Computed values

BiAl0.5Sc0.5O3/Ba0.5Ca0.5Hf0.25Ti0.75O3 on BiAl0.5Sc0.5O3(001); a dielectric-dependent hybrid+SOC; hole barrier from the first layer into the second: 1.260 eV; calculated first layer's gap: 3.158 eV; calculated second layer's gap: 3.617 eV